Computed values

perovskite BaTiO3 with 4 Pb for Ba in 8 formula units, one quasi-random cell, stress-free, space group P42mc, pseudocubic axes a ≤ b ≤ c | DFT-LDA (remark: not checked against measurements) | lattice constant a 3.898 Å | lattice constant b 3.898 Å | lattice constant c 4.004 Å | volume per formula unit 60.83 Å³ | mean bond angle at the anions that join octahedra 172.1 degrees
(101) face of α-cristobalite SiO2 bearing 2.4 –OSi(CH3)3 and 2.4 –OH groups per square nanometer, band of the antisymmetric deformation of CH3 bonded to Si (6 modes per cell) at the reacting site before the step O-H* + HfCl4 → O-HfCl3* + HCl, cell covering 1.6 square nanometres | DFT (PBEsol) (remark: such values missed their lab check in r2SCAN+rVV10; one of several forms of this termination) | harmonic wavenumber (intensity-weighted mean) 1382 cm-1
Nb_W in a-W2C, averaged over sites | PBEsol on r²SCAN geometries (remark: not checked against measurements; a learned potential made the glass) | substitution energy (against bulk Nb and bulk W) -0.85 eV
HfO2 (Pca21), Zr on Hf's site next to interstitial H, charge +1, C1 symmetry, local vibrational mode: the 2nd highest of 3, a bend or wag of H across its bond to O | HSE06 at r²SCAN's lattice | harmonic wavenumber 979 cm-1
ordered PbZr0.5Ti0.5O3 (No. 160), Ca substituting for Zr (Ca_{Zr}) | HSE06 hybrid DFT (remark: this charge state isn't settled) | distance from the Ca atom to its nearest neighbour, O (charge +2) 2.20 Å | displacement of the Ca atom from the lattice site (charge +2) 0.10 Å | distance from the Ca atom to its nearest neighbour, O (charge -2) 2.17 Å | displacement of the Ca atom from the lattice site (charge -2) 0.09 Å
the reaction CH3* → CH2* + H* on Si-terminated tetragonal WSi2(112) precovered with 4.8 CH3 per nm², 1.24 nm² cell | rev-vdW-DF2 (remark: the surface itself rearranges) | C-H distance in the transition state (breaking bond) 1.56 Å | magnitude of the transition state's imaginary frequency (rigid slab) 782 cm-1 | net Bader charge on the adsorbate in the transition state -1.10 e | zero-point correction to the forward barrier -0.15 eV
WC-type TaN, C–vacancy pair moving on the N sublattice, path: the lowest for long-range travel within one plane | DFT (PBEsol) (remark: a rival form or path lies close; a doubtful electronic state; not checked against measurements) | migration barrier at a hydrostatic volume change of -1.5% 4.194 eV | migration barrier at a hydrostatic volume change of +1.5% 4.058 eV | migration barrier at -2% biaxial strain in the (001) plane 4.449 eV | migration barrier at +2% biaxial strain in the (001) plane 3.714 eV | migration barrier at -1% strain under uniaxial stress along [100] in the most favourable orientation 4.125 eV | migration barrier at +1% strain under uniaxial stress along [100] in the most favourable orientation 3.994 eV
amorphous oxide of In and Ga in the atomic ratio 1:5, O atom (bonded to 2 Ga; 2.56 Å from the defect) at an O vacancy holding one H (charge +1; as H on metal; the missing O was bonded to 3 Ga; nearest metals Ga at 1.5 Å, Ga at 1.9 Å, Ga at 3.4 Å, Ga at 3.6 Å and Ga at 3.6 Å) | r2SCAN meta-GGA (remark: not checked against measurements; a learned potential made the glass; includes a lasting rearrangement of the glass; without the cell's charged background, about 0.2 eV higher per unit of positive charge; with the core hole its sign may differ) | initial-state O 1s binding-energy shift (relative to its element's mean in the defect-free film) -0.83 eV | initial-state O 1s binding-energy shift (relative to the same atom without the defect) -0.64 eV
(111) face of bare platinum, ordered monolayer of the carboxylic acid C9H18O2 (R-COOH → RCOO* + ½ H2, R = octyl), 5 molecules per square nanometre, with 1 in the computational cell | BEEF-vdW on rev-vdW-DF2 geometries (remark: this kind of calculation missed its lab check; such changes were mostly too negative) | change in work function on coating -2.02 eV
clean (0001) surface of ruthenium, band of the Ti-N stretch of N bonded to two C and Ti (one mode per cell) at the reacting site after the step Ti(NMe2)4 → Ti(NMe2)3* + NMe2*, cell covering 1.0 square nanometres | rev-vdW-DF2 (remark: such values missed their lab check in r2SCAN+rVV10; the product may have lower forms) | harmonic wavenumber 546 cm-1
elementary step *Al(CH3)3F + *MoF5 → *Al(CH3)2F + *Mo(CH3)F5 on the Mo(111) surface | harmonic transition-state theory on r²SCAN+rVV10//rev-vdW-DF2 (remark: the same calculation in rev-vdW-DF2 missed its lab check on barriers; only an estimate, as no saddle converged; further bonds break past the saddle) | log10 of the forward rate constant in s⁻¹ (200 °C, per site at unit coverages) -5.6 | log10 of the forward rate constant in s⁻¹ (300 °C, per site at unit coverages) -2.2 | log10 of the forward rate constant in s⁻¹ (400 °C, per site at unit coverages) 0.2 | log10 of the backward rate constant in s⁻¹ (300 °C, per site at unit coverages) -9.2
Ti5Si3 (No. 193), Cr diffusion via vacancies, Ti-site species + V_Ti pair, chemical-potential range cut off by elemental precipitation or spontaneous vacancies, stability against other compounds not imposed | r2SCAN meta-GGA (remark: this method missed its lab check; diffusion in real samples may be far faster) | activation energy of diffusion with equilibrium vacancies (Ti-rich) 5.95 eV | activation energy of diffusion with equilibrium vacancies (Si-rich) 4.64 eV
reaction AlH(Me-amd)* → Al(Me-amd)* + H* on Cu(111), Me-amd: N,N'-dimethylacetamidinate | optB88-vdW//rev-vdW-DF2 (remark: this method puts whole depositions too far uphill) | reaction energy (each species adsorbed separately) -0.04 eV
metal-ferroelectric-metal stack of (001)-oriented P4mm PbZr0.5Ti0.5O3 and Pd(001) electrodes at zero bias, 17 cation planes thick, terminated by PbO, ordered solid solution, fcc palladium strained to fit the film, single domain | r²SCAN+rVV10 (remark: not checked against measurements) | lower principal strain of the electrode to fit the film (positive if tensile) 2.3 % | higher principal strain of the electrode to fit the film (positive if tensile) 2.3 %
HfZrO4 (Pc), Sc on Hf's site next to Sc on Hf's site, polar orthorhombic phase, Hf and Zr in alternate (001) planes, charge -1, spin 1/2, about C1 symmetry, nucleus: Sc with 7 O at 2.11 to 2.31 Å, part of the defect, 2.15 Å from the atom with the most spin | r²SCAN on HSE06 geometries (remark: this charge is never the stable one) | net spin on the atom (in its Voronoi cell) -0.013 electrons
H interstitial close to the Ge(001)/GeO2 interface, 2.5 Å deep in the Ge from interface 2, bonds to 1 O at charge +1 vs. 1 Ge at charge -1 | TASK (remark: one site in one model; shallow levels aren't counted; includes a wider rearrangement of the stack) | stable charge across the gap of Ge -1 e
Al(CH3)3F* → Al(CH3)3* + F* on the Al-terminated D0₂₃ ZrAl3(110) surface | optB88-vdW//rev-vdW-DF2 (remark: the same calculation in rev-vdW-DF2 missed its lab check) | activation barrier from the adsorbed reactant 1.06 eV
amorphous oxide of In and Ga in the atomic ratio 1:1, O atom (bonded to 2 In and 1 Ga; 3.29 Å from the defect) at an O vacancy holding one H (charge +1; as H on metal; the missing O was bonded to 3 In and 1 Ga; nearest metals Ga at 1.9 Å, In at 2.3 Å, In at 2.6 Å, In at 2.7 Å and Ga at 3.6 Å) | r2SCAN meta-GGA (remark: such values missed their lab check; a learned potential made the glass) | quadrupole coupling C_Q of ¹⁷O 1.80 MHz | field-gradient asymmetry η 0.38
W_Ti defect at a head-to-tail 90° (101) domain wall in tetragonal PbTiO3, q = +2, defect at (x, y, z) = (0.5, 0.5, 0.5) in the nonpolar parent cell, 1 defect/89 Å² of DW | r²SCAN on r²SCAN+rVV10 geometries (remark: not checked against measurements; the periodic cell distorts the wall's potential step; uncorrected for its images' field, which can attract the wall) | binding energy to the wall (positive if they attract) 0.108 eV | size of its energy difference between the two domains 0.000 eV
layered h-AlN (constrained flat) doped with 2.08 cat.% Si and with C on 2.08% of the anion sites, no applied stress, one SQS realization with cell contents Al47SiCN47 | r2SCAN meta-GGA (remark: not checked against measurements) | energy relative to the wurtzite phase 241.0 meV per formula unit
amorphous phase of In-Ga-Zn-O with 1:1:2 cation stoichiometry, Zn atom (bonded to 4 O; to 3 O without the defect; 2.48 Å from the defect) at interstitial H (charge -1; as a hydroxyl; nearest metals Zn at 2.4 Å, Zn at 2.5 Å, Zn at 2.5 Å, Ga at 2.5 Å and Zn at 2.9 Å) | r2SCAN meta-GGA (remark: such values missed their lab check; a learned potential made the glass; it may ionize in a larger cell; metals trap two of the electrons, and in HSE06 such forms are almost never as stable as charge +1) | quadrupole coupling C_Q of ⁶⁷Zn 24.0 MHz | field-gradient asymmetry η 0.82
amorphous oxide of In and Zn in the atomic ratio 2:1, O atom (bonded to 4 In; 3.91 Å from the defect) at an O vacancy holding two H (charge +2; as one H on metal and a hydroxyl; the missing O was bonded to 2 In and 2 Zn; nearest metals Zn at 2.2 Å, In at 2.2 Å, Zn at 2.3 Å, In at 2.6 Å and In at 2.9 Å) | LAK on r²SCAN geometries (remark: such values missed their lab check; a learned potential made the glass; includes a lasting rearrangement of the glass) | quadrupole coupling C_Q of ¹⁷O 2.38 MHz
rutile TiO2 (No. 136), Ag substituting for Ti (Ag_{Ti}), q = -3 | r2SCAN meta-GGA | Bader charge of O (mean over 2 atoms 2.1 Å from the defect's centre) -1.07 e | Bader charge of O (mean over 4 atoms 2.3 Å from the defect's centre) -1.08 e | Bader charge of Ti (mean over 2 atoms 2.9 Å from the defect's centre) 2.31 e | Bader charge of O (mean over 4 atoms 3.5 Å from the defect's centre) -1.19 e | Bader charge of Ti (mean over 4 atoms 3.5 Å from the defect's centre) 2.30 e | Bader charge of Ti (mean over 2 atoms 3.6 Å from the defect's centre) 2.30 e
AlN, Ca-Ti pair (Ca_{Al}–Ti_{Al}), charge -1, spin 1/2, about Cs symmetry, nucleus: Al with 4 N at 1.83 to 1.90 Å, 3.1 Å from the atom with the most spin, mean of 2 alike | PBEsol on HSE06 geometries | quadrupole coupling eQVzz/h of ²⁷Al -4.45 MHz | net spin on the atom (in its Voronoi cell) 0.006 electrons